crystal; space group; functional; remark; energy of the lowest plasmon for the best-conducting or the mean polarisation [eV]
Cd2 Mg1 Sr2; #12; r2SCAN, for the best-conducting or the mean polarisation; -; 8.18
CuTe; F-43m; r2SCAN+rVV10, for the best-conducting or the mean polarisation; -; 2.55
Bi1 N1 Th1; #129; r2SCAN+rVV10, for the best-conducting or the mean polarisation; -; 14.27
Li2 Pt5 Sc2 Zr2; #139; r2SCAN, for the best-conducting or the mean polarisation; above a zero of ε1 at 2.24 eV that is too damped to count; 12.22